Simulation summary

Si, complex formed by a substitutional N impurity and a substitutional Se impurity (N_Si–Se_Si), total spin moment of 0 μB in the +1 charge state and 1 μB in the 0 charge state
functional: DD-r2SCAN
remark: depends on the cell's size; such barriers missed their lab check, and real ones can be far lower
Marcus capture barrier (electron capture at charge +1): 0.18 eV

alpha-quartz SiO2, complex formed by Zr substituting for Si and a vacant Si site (Zr_Si–Va_Si), spin-polarized, total moment 0 μB at charge state -2 and 1 μB at charge state -3, not the lowest-energy structure but a metastable one at charge state -2
functional: HISS
remark: it has rearranged away from the named sites; the same atoms are lower as another defect; a lower electronic state was found; one charge is never the lowest (negative U); an unsure charge correction; other motions may carry the capture; one vibration describes it poorly; such barriers missed their lab check, and real ones can be far lower
Marcus capture barrier (hole capture at charge -3): 0.08 eV

HfZrO4 [No. 7], complex formed by Mg substituting for Hf and a vacant O site (Mg_Hf–Va_O), on the O sublattice with 2 Hf and 1 Zr neighbours, average bond length 2.11 Å, total magnetization 0 μB for q = 0 and 1 μB for q = -1
functional: DFT-HSE06
remark: such barriers missed their lab check, and real ones can be far lower
Marcus capture barrier (electron capture at charge 0): 0.00 eV

bixbyite In2O3, complex formed by Zn substituting for In and a H interstitial defect (Zn_In–H_i), In site with 6 O ligands, mean bond length 2.19 Å, net spin moment 1 μB when the charge is +1 and 0 μB when it is 0, metastable geometry at charge +1
functional: DFT-r2SCAN
remark: from an extrapolated curve; such barriers missed their lab check, and real ones can be far lower
Marcus capture barrier (electron capture at charge +1): 0.78 eV